{"formula": "AuLu₂", "sg": "Pnma, orthorhombic", "xc": "r²SCAN", "unscreened Drude plasma energy [eV]": 2.26, "unscreened plasma energy (minimum over polarisation directions) [eV]": 1.81, "lowest plasmon excitation energy [eV]": 13.86, "solar-weighted absorptance of an optically thick sample [%]": 47, "fraction of daylight transmitted by a 10-nm-thick film [%]": 27, "width of the hyperbolic region [eV]": 0.00}
{"formula": "ZrSc", "sg": "Cmcm, orthorhombic", "xc": "r²SCAN", "real relative permittivity (n² − k²) at 633 nm": 5.5, "ε2 at 633 nm": 30}
{"formula": "Ga₃Rh₄Ca₂Ge", "sg": "P4̄m2, tetragonal", "xc": "r²SCAN", "average Bader volume of Ca [Å³]": 13.5, "average Bader volume of Rh [Å³]": 22.3, "average Bader volume of Ga [Å³]": 15.5, "average Bader volume of Ge [Å³]": 17.9}
{"formula": "Al₂Cs₂Sb₂O₇", "sg": "P3̄m1, trigonal", "xc": "r2SCAN shifted to the HSE06 gap", "ordinary-ray index of refraction at a wavelength of 589 nm": 1.83, "refractive index along the c axis at 589 nm": 1.76}